At the r2SCAN0 level, zinc(II) sulfide (#156) (at 2 GPa) shows a computed bandgap energy of 4.42 eV. As measured, ZnS (phase not stated) at ambient pressure has a band gap of 3.54 eV (bulk). According to hybrid DFT (HSE06), YGaGe (#194) (on the lattice of YSiGe) has a computed bandgap energy of 0.00 eV.